According to anisotropic Eliashberg theory in r2SCAN, MgCoB4 (space group Cmmm) (spin-orbit: if heavy) has a superconducting transition temperature from anisotropic Eliashberg theory in r2SCAN, including any correction for spin-orbit coupling of 0.0 K.
According to phonons at Γ and the response to a field (r2SCAN+U), GeWO4 (space group P213, no. 198) (temperature: 600, bands: hse06, carriers: holes, doping: 19) has an effective energy of the polar optical phonons of 27 meV.
According to HSE06, ZnSnN2 (space group P-4m2, no. 115) (temperature: 300) has a κ_L along c at 300 K (HSE06, phonon BTE) of 50.71 W m⁻¹ K⁻¹.
According to G₀W₀@r2SCAN, Tl2Ta3NbO11 (space group C2/c, no. 15) has a calculated E_g,dir − E_g (G0W0, no excitonic effects) of 0.07 eV.
According to r2SCAN, La2SiO5 (space group P21/c) has a B_0 of 101 GPa.
According to r2SCAN, Sr2VMoO6 (space group P4/mmm, no. 123) has a magnetization M of 0.00 μB/atom.
According to r2SCAN, HfZrO(102) surface (space group P21/c, no. 14) has a workfunction of 3.80 eV.
According to r2SCAN+U, BaMn2VO4(AsO4) (space group I-42d) has a cell volume per atom of 13.2 A^3/atom.
According to r2SCAN, YTc2 (space group Fd-3m, no. 227) has a calculated E_g of 0.00 eV.
At the r2SCAN+rVV10 level, ordered CdTe0.5Se0.5(103) surface (space group I-42d, no. 122) shows a γ_surf of 0.56 J/m².
At the r2SCAN+rVV10 level, Y2AsSe (space group P4/mmm, no. 123) shows an E_form of -2.00 eV per atom.
According to r2SCAN+rVV10, the (210) surface of SF4 (space group Fdd2) has a γ_surf of 0.11 J/m².